Computed values

compound & symmetry & case & theory & theoretical widest gap in the density of states around EF [eV] & theoretical energy separation between the highest filled and lowest empty states [eV] \\
\hline
Cd2 S2 Se3 Zn3 & #44 & neutral interstitial Zn, 30-atom cell & optPBE-vdW & 0.223 & 0.000 \\